Simulation summary

formula, symmetry, system, functional, remark, result
hexagonal Hf4C2SbTe, "P-6m2, hexagonal", "Si_C center, 1 in 8", r2SCAN+SOC, -, density of states within about 0.4 eV of the Fermi level 0.334 states/eV per atom
orthorhombic Ni5Co, "Cmmm, orthorhombic", -, PBEsol+DMFT, -, largest lasting moment of a d shell in the paramagnet 1.365 μB; largest instantaneous moment of a d shell 1.781 μB; mass enhancement of the quasiparticles 2.661
hexagonal ordered TaSe1.5Te0.5, "P-6m2, hexagonal", "As_Se center (site 3 of 3), 1 in 18", LDA, -, density of states within about 0.4 eV of the Fermi level 0.760 states/eV per atom
hexagonal WSTe, "P-6m2, hexagonal", "P_Te center, 1 in 8", r2SCAN+D3(BJ)-ATM, -, substitution energy 0.07 eV
trigonal PtRu6, "P-3m1, trigonal", -, r2SCAN, -, density of states within about 0.4 eV of the Fermi level 0.868 states/eV per atom
Ca2Ru3CoGe4, P-4m2, -, HSE06, -, density of states within about 0.4 eV of the Fermi level 0.342 states/eV per atom
VCdI4, C2/m, -, HSE12s, -, net moment 0.50 μB per atom
monoclinic Mg2B, "C2/m, monoclinic", "S_B center, 1 in 18", HSE06, -, density of states within about 0.4 eV of the Fermi level 0.256 states/eV per atom
monoclinic CuMg3Sr, "P21/m, monoclinic", -, r2SCAN, -, density of states within about 0.4 eV of the Fermi level 0.511 states/eV per atom
tetragonal Pt9Mg2Sb, "P4/mmm, tetragonal", "neutral V_Mg center, 24-atom cell", r2SCAN, -, mean outward shift of the defect site's first shell of neighbours -0.045 Å; largest shift of a host atom 0.247 Å
Rh2NiAl4, R-3m, -, PBEsol, -, density of states within about 0.2 eV of the Fermi level 0.286 states/eV per atom
Sr2InSn, Fm-3m, "neutral Sr vacancy, 32-atom cell", HSE06, -, density of states within about 0.4 eV of the Fermi level 0.516 states/eV per atom
VSnO2, R-3m, "Pb substituting for Sn, 25% Pb", PBEsol, -, density of states within about 0.4 eV of the Fermi level 0.723 states/eV per atom; spin polarisation near the Fermi level 85.01 %; net spin moment of the cell 7.222 μB; largest spin moment on one atom 1.495 μB
tetragonal GaRuZrSc (110) surface, "P4mm, tetragonal", 11.5 Å film, HSE06, -, calculated band gap 0.00 eV
W2MoVO8, -, "(010) film, about 10 Å thick (on the ordered crystal's own axes)", PBEsol, doubtful, lattice constant a 5.536 Å; lattice constant b 6.764 Å; mean distance to the nearest neighbour 1.935 Å; height between the outermost atoms 9.762 Å
HgSnBi2, R-3m, "(11-20) surface, 4.4 Å film", r2SCAN+rVV10, doubtful, work function 4.54 eV
trigonal RhGe4 (10-10) surface, "P3121, trigonal", 3.6 Å film, r2SCAN+rVV10, -, surface energy 1.18 J/m²
hexagonal Ga3Ag2Ba, "P6/mmm, hexagonal", -, r2SCAN, -, elastic constant C33 126.0 GPa; elastic constant C44 36.42 GPa; Poisson's ratio (Hill average) 0.287; longitudinal speed of sound in a polycrystal 3.772 km/s; transverse speed of sound in a polycrystal 2.061 km/s; elastic Debye temperature 246.2 K
trigonal ordered Ga0.5Al0.5Te0.5Se0.5, "P3m1, trigonal", "neutral Te_Se center (site 1 of 4), 48-atom cell, from the pure elements", PET-OMat-S+D3(BJ) (machine-learned potential), -, defect formation energy 0.39 eV
rhombohedral ordered Cd0.25Zn0.75S0.75Te0.25, "R3m, rhombohedral", -, evGW0@r2SCAN, -, calculated widest gap near the Fermi level 2.015 eV; calculated gap between filled and empty levels 2.015 eV
triclinic Al2GaAs2Sb, "P1, triclinic", "neutral Ga_As center (site 2 of 4), 48-atom cell, from the pure elements", MACE-MPA-0 (machine-learned potential), -, defect formation energy 1.62 eV
monoclinic VNb2Se4 (010) surface, "C2/m, monoclinic", 8.6 Å film, PBEsol, not the ground state, net moment 0.37 μB per atom
D022 titanium trialuminide, -, "Au_Ti center, 1 in 9", r2SCAN+rVV10, -, density of states within about 0.4 eV of the Fermi level 0.419 states/eV per atom
CdGe2O5, P-1, "Cu substituting for Cd, 1 in 4", r2SCAN, -, lattice constant a 5.270 Å; lattice constant b 5.513 Å; lattice constant c 6.946 Å; mean distance from the doped site to its 8 nearest neighbours 2.415 Å; change in volume per atom -1.997 %